First-principles data

Neutral v_{O} (site 4 of 4) in Na₂SVO₄F₃ [P1̄, No. 2] (44-atom cell) was studied in HISS, where its calculated HOMO-LUMO gap equals 4.489 eV, its cell spin magnetic moment equals 8 Bohr magnetons and its maximum site-projected spin moment equals 1.653 Bohr magnetons.
The (110) surface of Y3Rh2In [P4/mmm] (4.8 Å film) was studied in HSE06, where its vacuum work function equals 3.31 eV.
Within LDA, Ge₃SiC [C2/m, No. 12] is found to have an average DOS within approximately ±0.4 eV of the Fermi level of 0.079 states/eV per atom.
Within r2SCAN, neutral V_{Ti} in Zr₃Ti₃NiSb₂ [P31m, No. 157] (27-atom cell) is found to have a largest host-atom relaxation distance of 0.217 Å.